Computed values

BiHgBaK (F-43m) by WC → average electron effective mass 0.16 m₀
Sr2STe (P4/nmm) by DFT-HSE06 → average electron effective mass 0.24 m₀
ZrHfGe₂O₈ (Cm) by DFT-PBEsol → average electron effective mass 0.53 m₀
BeTe (F-43m), uniaxial strain ∥ [110]: +1.2% by DFT-PBEsol → average electron effective mass 0.34 m₀
SiC (P3m1), -2% biaxial strain parallel to (11-20) by GFN1-xTB (tight binding) → average electron effective mass 0.61 m₀; vs measured: unstrained SiC (phase not stated): electron mass 0.6 m_e
Mg₄SSe₂Te (C222), C222 ordered phase by DFT-PBEsol → average electron effective mass 0.20 m₀
InAl5SbAs5 (P3m1) by r²SCAN+D3(BJ) → average electron effective mass 0.19 m₀
Sn₂YLaSb₂O₁₂ (P31m), (0001) biaxial strain, ε∥ = +2.25%, ε⊥ = 0 by TM → average electron effective mass 0.46 m₀